Computed values

With RPBE//rev-vdW-DF2, we obtain for the reaction CO2* → CO* + O* on Mo(110) precovered with 7.1 CO per nm² (1.12 nm² cell) (remark: any barrier to entering the layer is left out; no saddle, as the path falls straight to the products) an E_max(proposed path) − E(gas-phase reactant) of 0.08 eV.